First-principles data

* SrPtAs [I4₁md, tetragonal]: DFT (r2SCAN) electric field gradient (EFG) V_zz at strontium nuclei 0.47 ×10²¹ V/m², strontium electric field gradient (EFG) asymmetry parameter 0.01, magnitude of the Sr quadrupole coupling constant 3.45 MHz, highest zero-field quadrupole resonance frequency of the Sr nuclei 0.575 MHz, electric field gradient (EFG) V_zz at arsenic nuclei -7.28 ×10²¹ V/m², arsenic electric field gradient (EFG) asymmetry parameter 0.30
* Zr₃V₃N [Fd3̄m, cubic]: DFT (r2SCAN) electric field gradient (EFG) V_zz at zirconium nuclei -8.00 ×10²¹ V/m², zirconium electric field gradient (EFG) asymmetry parameter 0.48, magnitude of the Zr quadrupole coupling constant 34.1 MHz, highest zero-field quadrupole resonance frequency of the Zr nuclei 9.81 MHz, electric field gradient (EFG) V_zz at nitrogen nuclei 0.41 ×10²¹ V/m², nitrogen electric field gradient (EFG) asymmetry parameter 0.59
* NiPSe₄ [C2/m, monoclinic]: r2SCAN+rVV10 electric field gradient (EFG) V_zz at nickel nuclei 2.31 ×10²¹ V/m², nickel electric field gradient (EFG) asymmetry parameter 0.74, magnitude of the Ni quadrupole coupling constant 9.05 MHz, highest zero-field quadrupole resonance frequency of the Ni nuclei 4.92 MHz, electric field gradient (EFG) V_zz at phosphorus nuclei -1.74 ×10²¹ V/m², phosphorus electric field gradient (EFG) asymmetry parameter 0.53
* La2Fe2Co15 [R-3m]: DFT (r2SCAN) electric field gradient (EFG) V_zz at lanthanum nuclei 7.70 ×10²¹ V/m², lanthanum electric field gradient (EFG) asymmetry parameter 0.00, magnitude of the La quadrupole coupling constant 38.4 MHz, highest zero-field quadrupole resonance frequency of the La nuclei 8.22 MHz, electric field gradient (EFG) V_zz at iron nuclei 1.75 ×10²¹ V/m², iron electric field gradient (EFG) asymmetry parameter 0.00
* TaRhIrPd [Pmmm, orthorhombic]: DFT (r2SCAN) electric field gradient (EFG) V_zz at tantalum nuclei 4.59 ×10²¹ V/m², tantalum electric field gradient (EFG) asymmetry parameter 0.77, magnitude of the Ta quadrupole coupling constant 352 MHz, highest zero-field quadrupole resonance frequency of the Ta nuclei 70.6 MHz, electric field gradient (EFG) V_zz at rhodium nuclei -3.70 ×10²¹ V/m², rhodium electric field gradient (EFG) asymmetry parameter 0.79
* TiW₄ [C2/m, monoclinic]: DFT (r2SCAN) electric field gradient (EFG) V_zz at titanium nuclei 1.98 ×10²¹ V/m², titanium electric field gradient (EFG) asymmetry parameter 0.19, magnitude of the Ti quadrupole coupling constant 11.8 MHz, highest zero-field quadrupole resonance frequency of the Ti nuclei 2.52 MHz
* K₂Fe(TeO₄)₂·2H₂O [P1̄, triclinic]: r2SCAN+U electric field gradient (EFG) V_zz at potassium nuclei 1.43 ×10²¹ V/m², potassium electric field gradient (EFG) asymmetry parameter 0.21, magnitude of the K quadrupole coupling constant 2.09 MHz, highest zero-field quadrupole resonance frequency of the K nuclei 1.05 MHz, electric field gradient (EFG) V_zz at iron nuclei 17.9 ×10²¹ V/m², iron electric field gradient (EFG) asymmetry parameter 0.11
* cubic antiperovskite Ni₃CuN: DFT (r2SCAN) electric field gradient (EFG) V_zz at nickel nuclei 5.27 ×10²¹ V/m², nickel electric field gradient (EFG) asymmetry parameter 0.00, magnitude of the Ni quadrupole coupling constant 20.6 MHz, highest zero-field quadrupole resonance frequency of the Ni nuclei 10.3 MHz, electric field gradient (EFG) V_zz at copper nuclei 0.00 ×10²¹ V/m², electric field gradient (EFG) V_zz at nitrogen nuclei 0.00 ×10²¹ V/m²